Computed values

| compound | space group | method | result |
|---|---|---|---|
| Ga3Hf3Sb3Ti7 | P-62m, #189 | r2SCAN | mean Bader basin volume (Hf) 18.7 Å³; mean Bader basin volume (Ti) 12.5 Å³; mean Bader basin volume (Ga) 22.9 Å³; mean Bader basin volume (Sb) 27.2 Å³ |
| C13H9FN4O4 | P-1, #2 | r2SCAN+rVV10 | mean Bader basin volume (C) 9.8 Å³; mean Bader basin volume (H) 5.7 Å³; mean Bader basin volume (O) 16.2 Å³; mean Bader basin volume (N) 10.0 Å³; mean Bader basin volume (F) 14.4 Å³ |